Calculated properties

harmonic transition-state theory on optB88-vdW//rev-vdW-DF2 gives the reaction cyclo[CCH(O)CHCHCH]* → cyclo[CCHCHCHCH]* + O* on Cu(111) (remark: the same calculation in rev-vdW-DF2 missed its lab check on barriers) a log10(k1/s⁻¹), forward step, T = 200 °C of 6.3, a log10(k1/s⁻¹), forward step, T = 300 °C of 7.5, a log10(k1/s⁻¹), forward step, T = 400 °C of 8.3 and a log10 of the site-normalized backward rate constant in s⁻¹ at unit coverages, 300 °C of 5.6.
r²SCAN+rVV10//rev-vdW-DF2 gives CF2C(O)CC(CF3)O* dissociating to CF2C(O)CC(CF2)O* + F* on Al/Cu-terminated η2-CuAl(001) (b < c < a) (remark: the same calculation in rev-vdW-DF2 missed its lab check) an ETS − EIS, with the adsorbed reactant as initial state of 0.44 eV.
DFT (r2SCAN) predicts that a Zn atom (bonded to 3 O; to 4 O without the defect; 2.60 Å from the defect) at an O vacancy holding one H (charge +1; as H on metal; the missing O was bonded to 2 Ga and 1 Zn; nearest metals Ga at 1.8 Å, Ga at 1.8 Å, Zn at 2.6 Å, Zn at 3.2 Å and Ga at 3.4 Å) in amorphous oxide with a metal composition of In:Ga:Zn = 1:3:6 (remark: not checked against measurements; a learned potential made the glass; without the cell's charged background, about 0.2 eV higher per unit of positive charge; with the core hole its sign may differ) has a Zn 1s binding energy shift without final-state effects, relative to the Zn average in the defect-free film of 0.77 eV and an initial-state Zn 1s core-level shift (CLS) from the same atom's binding energy in the pristine structure of 0.92 eV.
DFT-PBEsol gives the band of the antisymmetric Hf-O stretch of OH bonded to two Hf (one mode per cell) at the reacting site before the step O-H* + O-HfCl3* → (O)2HfCl2* + HCl (earlier: HfCl4 binds at O-H and loses Cl as HCl) on amorphous HfO2 with 6.7 OH per nm² (1.2 nm² cell) (remark: such values missed their lab check in r2SCAN+rVV10; one small patch, and a learned potential made the glass) an ω_harm of 513 1/cm.
DFT (r2SCAN) predicts that Hf (space group No. 194) ([10-10] tensile deformation with full transverse and shear relaxation) has a strain energy at 1% tensile strain of 1.1 meV per atom, a strain energy at 2.5% tensile strain of 6.5 meV per atom and a strain energy at 5% tensile strain of 24.7 meV per atom.
LAK on r²SCAN geometries gives InSb:S (F-43m, N_S = 9.0×10²⁰ cm⁻³, 6.25% of Sb sites) (periodic doping, neutral charge state, lattice vectors held at pristine r2SCAN+rVV10 values, SOC off) (remark: the same calculation in HSE06 missed its lab check; the mass is rough, as the band is strongly mixed; the sampled k-points may miss some valleys) an electron optical effective mass of 0.231 m0 and an unscreened Drude plasma energy of 2.32 eV.
binary-encounter-Bethe (BEB) theory on G0W0 levels//ωB97X-D3(BJ) gives gaseous Sn(tBu) (name: (tert-butyl)tin) (remark: this method missed its lab check) a maximum total electron-impact ionization cross section of 17.3 Å².
r²SCAN-D4/SMD//B3LYP-D4 predicts that the aqueous AlCl2(H2O)-AsH2 + OH⁻ reaction (Al–As cleavage, AlAs cluster model) (explicit solvation by 3 extra waters, 1 molar etchant, hydrolytic mechanism) (remark: this method missed its lab check; in ωB97M-V/SMD it lies below a neighboring minimum, so is no barrier from that side; includes the metal's uptake of water; the metal may hold too few waters) has a G_rel of the 2nd TS (H transfer, 25 °C, reference: reactants at infinite separation) of -81.2 kJ/mol.
hybrid DFT (HSE06) gives Ag(Zn)-V(Zn) in ZnO (total magnetization (μB): 1 for q = 0, 0 for q = -1) (remark: a lower electronic state was found; the carrier changes its orbital on the way; such barriers missed their lab check, and real ones can be far lower) a classical electron trapping barrier from configuration-coordinate potential energy curves, defect charge 0 before capture of 0.25 eV, a Marcus barrier for electron capture in charge state 0 of 0.37 eV and a Marcus barrier height for hole trapping at the defect with charge -1 of 0.00 eV.
RPBE//rev-vdW-DF2 predicts that the reaction Si3H8* → SiH3SiHSiH3* + H* on Si-terminated NiSi2(111) precovered with 5.2 CH2CHCH2 per nm² (1.15 nm² cell) (remark: not checked against measurements; the surface itself rearranges; the layer has a lower arrangement that the search missed; the search may have missed a lower arrangement of the layer) has a reaction energy for separately adsorbed reactants and products of 1.40 eV.
HSE06 ΔSCF predicts that an O atom (bonded to 1 Si at 1.63 Å and 1 Hf at 1.96 Å with an angle of 128°; 4.2 Å from the defect's centre; 2.0 Å into the amorphous SiO2 from the SiO2/HfO2 interface nearest the channel's upper face) at a Si dangling bond (backed by two Si and one Ge) with added Cl (charge 0; 0.5 Å into the amorphous SiO2 from the Si0.75Ge0.25/SiO2 interface at the channel's upper face) in a stack of HfO2/SiO2 on s-Si0.75Ge0.25(001) (pseudomorphic to Si) (remark: atoms' shifts narrowly missed their lab check; one small model of the interface; the alloy is an ordered stand-in) has an O 1s core-level shift relative to the same atom in the defect-free structure of -0.11 eV.
PBE0-D3(BJ)//ωB97X-D3(BJ) predicts that the gas-phase silylation Rh(Me-amd)(CO)2 + Si2H6 → Rh(SiH3)(CO)2 + SiH3N(C(CH3)(NCH3))(CH3) (Me-amd: N,N'-dimethylacetamidinate) (remark: not checked against measurements) has a ΔH_rxn at 298 K of 31.6 kJ/mol.
dielectric-dependent range-separated hybrid r²SCAN predicts that Ga on In's site beside a vacancy of Se in free-standing monolayer InSe (remark: such values missed their lab check) has a transition level ε(+2/+1) measured from the VBM of 0.59 eV, a transition level ε(+2/+1) measured down from the CBM of 2.59 eV, a charge-state transition energy E(+2/+1) on the absolute vacuum scale of -6.36 eV, a transition level ε(+1/0) measured from the VBM of 0.94 eV, a donor ionization energy (+1/0) of 2.24 eV and a charge-state transition energy E(+1/0) on the absolute vacuum scale of -6.01 eV.
hybrid DFT (HSE06) gives an As vacancy near the interface of HfO2 on Ga-terminated GaAs(001) (4.7 Å into the GaAs from interface 1, the upper cation-terminated (001) face of GaAs against HfO2, at a site bonded to 4 Ga) (remark: one site in one model; one charge is only metastable; this method missed its lab check) a thermodynamic charge transition level ε(+3/+2) referenced to the GaAs valence band maximum of -0.02 eV, a thermodynamic transition level (+3/+2), energy below the conduction band edge of GaAs of 1.27 eV, a thermodynamic charge-state transition energy (+3/+2) measured from the valence band top of amorphous HfO2 of 2.14 eV, an Ec − E(+3/+2), amorphous HfO2 of 3.42 eV, a thermodynamic charge transition level ε(+3/+1) referenced to the GaAs valence band maximum of -0.19 eV and a thermodynamic transition level (+3/+1), energy below the conduction band edge of GaAs of 1.44 eV.
r²SCAN+rVV10 predicts that one Ne atom in InGaZnO4 with an amorphous structure (remark: not checked against measurements; a learned potential made the glass; in some cells a lower path may be missing, or the top is approximate, as no saddle converged) has a median permeation barrier over 5 cells (highest point on the lowest-barrier path through the glass, relative to the free gas) of 2.39 eV, a ZPVE-corrected permeation energy barrier (top of the easiest percolation path through the glass, free gas taken as zero, median over 5 cells) of 2.43 eV, a median Ea for diffusion (highest transition state on the easiest route through the glass vs. the most stable site, n = 5 cells) of 1.91 eV and a zero-point-corrected migration barrier (maximum along the most favorable pathway through the glass, referenced to the deepest site, median of 5 simulation cells) of 1.91 eV.
PBE0-D3(BJ)/SMD//B3LYP-D4 gives the gallium silicate wet-etch step in which aqueous OH⁻ cleaves the Ga–O bond of the model cluster [Ga(OH)3-OSi(OH)3]⁻ (explicit solvation by 3 extra waters, 1 molar etchant, hydrolytic mechanism) (remark: this method missed its lab check; the change with temperature is unreliable; continuum solvation is poor at so high a charge; the metal has fewer neighbors than in many solids, so may react far more easily than its film; the metal may hold too few waters; ωB97M-V's barriers on metals are below measured ones; forms with a further bridge, which can be much lower, were left out) a log10 of the reaction rate per bond in 1/s from the Eyring equation at 80 °C with 1 M etchant of 6.4.
PBEsol on r²SCAN geometries gives Rh(Si) in Ti5Si3 (space group No. 193) (remark: not checked against measurements) a solution energy of Rh relative to bulk Rh and bulk Si of 1.37 eV.
RPBE//rev-vdW-DF2 predicts that the reaction SiH3CH3* → CH3* + SiH3* on Co/Si-terminated CoSi(100) precovered with 3.2 Me-amd per nm² (1.56 nm² cell, Me-amd: N,N'-dimethylacetamidinate) (remark: the layer has a lower arrangement that the search missed) has a reverse activation barrier from the separately adsorbed products of 1.42 eV and a transition-state energy relative to the gas-phase reactant of 2.45 eV.
rev-vdW-DF2 gives MoO2I2 adsorbed on Mo(110) precovered with 10.7 CO per nm² (1.12 nm² cell) (remark: this method missed its lab check on clean surfaces; the layer rearranges into a higher form than its reference, and a lower one may exist) a ΔE_ads (negative for stable adsorption) of -1.81 eV.
rev-vdW-DF2 predicts that an ordered monolayer of the carboxylic acid C8H8O2 (R-COOH → RCOO* + ½ H2, R = benzyl) on bare Ta(110) surface (remark: not checked against measurements; a small difference, which magnifies errors; at one density or more, a carboxylate has bent over, and binds through its carbon too) has a reaction energy per additional molecule as coverage goes from 3.72 to 4.35 nm⁻² (negative if favourable) of -2.2 eV and a reaction energy per additional molecule as coverage goes from 4.35 to 5.21 nm⁻² (negative if favourable) of -1.1 eV.
harmonic transition-state theory on RPBE//rev-vdW-DF2 predicts that the reaction HCOOH* → CHOH* + O* on Ru(0001) precovered with 2.9 tmm per nm² (1.02 nm² cell, tmm: trimethylenemethane) (remark: an adsorbed state may be short-lived; the barrier may be too high, as the path starts above the reactants' lowest state) has a log10 of the site-normalized backward rate constant in s⁻¹ at unit coverages, 300 °C of 4.1.
PBEsol at r²SCAN's lattice gives B(Ga)-Sc(Ga) in GaN (charge +1, Cs symmetry, local vibrational mode: the highest of 8, mainly a stretch of N-B) a harmonic vibrational wavenumber of 994 1/cm.
ωB97M-V//ωB97X-D3(BJ) predicts that the gas-phase ion-pair formation e⁻ + Si(OMe)3(dmae) → Si(OMe)3⁻ + dmae⁺ (rearranged) + e⁻ (dmae: 2-dimethylaminoethoxo) (remark: not checked against measurements) has an Eth (thermochemical, 0 K) of 8.57 eV.
RPBE-D3//r²SCAN+rVV10 gives SiH3(NMe2) adsorbed on Ge(110), with one H on each top Ge atom (intact molecule, surface coverage 0.74 nm^-2) (remark: not checked against measurements) a binding energy to the surface (negative if bound) of -0.35 eV.
RPBE//rev-vdW-DF2 gives the reaction SiCH3* + H* → CH4* + Si* on Ni/Si-terminated NiSi(010) (axes b < a < c) an activation barrier with respect to the separately adsorbed reactants of 2.00 eV.
binary-encounter-Bethe (BEB) theory on G0W0 levels//ωB97X-D3(BJ) gives gaseous GaF2(OH) (name: difluoro(hydroxo)gallium) (remark: not checked against measurements) a ⟨σ_ion v⟩ for Maxwellian electrons at kT_e = 2 eV of 3.1e-17 m³/s, a ⟨σ_ion v⟩ for Maxwellian electrons at kT_e = 3 eV of 4.4e-16 m³/s, a ⟨σ_ion v⟩ for Maxwellian electrons at kT_e = 5 eV of 4.4e-15 m³/s and a ⟨σ_ion v⟩ for Maxwellian electrons at kT_e = 10 eV of 3.2e-14 m³/s.
r²SCAN+rVV10 on rev-vdW-DF2 geometries gives an ordered monolayer of the alcohol C12H26O (R-OH → RO* + H*, R = dodecyl, H* on a surface anion) on uncoated beta-Ga2O3(010) (molecular coverage 1.46 nm⁻², 1 per periodic cell) (remark: this kind of calculation missed its lab check; such changes were mostly too negative; includes a rearrangement of the surface) a coating-induced work function change Δφ from the vacuum level shift under flat-band conditions of -0.10 eV.
hybrid DFT (HSE06) predicts that Na on In's site in zinc-blende InP (space group F-43m) (charge -1, spin 1/2, about C3v symmetry, nucleus: In with 4 P at 2.55 to 2.56 Å, 6.18 Å from the atom with the most spin, mean of 3 alike) has a net unpaired spin inside the atomic Voronoi polyhedron of 0.006 electrons, a p contribution to the site's PAW-sphere spin magnetisation of 0.007 electrons and a d-projected spin magnetization within the atom's PAW sphere of 0.002 electrons.
ωB97M-V/SMD//B3LYP-D4 predicts that Si-Si scission by OH⁻(aq) (Si model cluster: Si(SiH3)(OH)2-SiH3) (A-type (associative) path, +1 explicit H2O, 1 M etchant) (remark: this method missed its lab check; with so few waters the separated reactants lie too high, so the etchant seems too reactive) has a Gibbs free energy of the reactant complex relative to the separated reactants at 25 °C of -28.7 kJ/mol, a G_rel of the 1st TS (Si–O formation with 2-fold H transfer, 25 °C, separated reactants as reference) of 13.7 kJ/mol, a Gibbs free energy at 25 °C of adduct intermediate Int1 referenced to the infinitely separated reactants of -23.1 kJ/mol, a ΔG_TS2 (Si-Si breaking, T = 25 °C, relative to the free reactants) of -16.4 kJ/mol, a Gibbs energy of the 2nd intermediate with respect to the infinitely separated reactants at 25 °C (bond ruptured, new group attached to the centre) of -51.6 kJ/mol and a Gibbs free energy of TS3 (H transfer) relative to the separated reactants at 25 °C of -40.1 kJ/mol.
r²SCAN with a full core hole predicts that an O atom (neighbours Zn at 1.89 Å (which has 4 O), Zn at 1.96 Å (4 O), In at 2.14 Å (5 O); 2.31 Å from the defect) at an O vacancy (charge +2; the missing O was bonded to 2 In and 2 Zn; nearest metals Zn at 2.3 Å, In at 2.3 Å, In at 2.3 Å, Zn at 2.8 Å and Zn at 3.2 Å) in amorphous oxide with a metal composition of In:Ga:Zn = 1:1:2 (spectrum broadened by 1 eV, photon energies calibrated using the experimental ZnO peak) (remark: not checked against measurements; a learned potential made the glass) has an O K-edge absorption intensity at the top of peak 1 of 4 (as a cross section) of 1.00 Mb, a maximum cross-section σ_max of O K-edge absorption peak 2 of 4 of 0.74 Mb, an O K-edge absorption cross section at the 3rd of 4 peaks of 0.48 Mb and an O K-edge NEXAFS peak height (absolute cross section, 4th of 4 peaks) of 0.56 Mb.
HSE06-D3//r²SCAN+rVV10 predicts that OH adsorbed on fluorinated monoclinic ZrO2(001) with 7.5 bridging F per nm² (intact molecule, surface coverage 0.93 nm^-2) (remark: not checked against measurements) has a binding energy to the surface (negative if bound) of -1.01 eV.
hybrid DFT (HSE06) predicts that O(C)-S(C) in 4H-SiC (4H polytype, charge +1, spin 1/2, on the hexagonal site of C and the hexagonal site of C, about C1 symmetry, nucleus: O with 3 Si at 1.77 to 1.87 Å, part of the defect, 1.81 Å from the atom with the most spin) (remark: probably depends on the cell's size; sensitive to the k-mesh) has an isotropic ¹⁷O hyperfine constant A_iso of -95.7 MHz, an anisotropic part b of the ¹⁷O hyperfine interaction (A∥ = a_iso + 2b) of -1.53 MHz, a ¹⁷O quadrupole coupling constant of 6.65 MHz, a ηQ of 0.31, a net unpaired spin inside the atomic Voronoi polyhedron of 0.026 electrons and a Ns↑ − Ns↓ in the atom's PAW sphere of 0.010 electrons.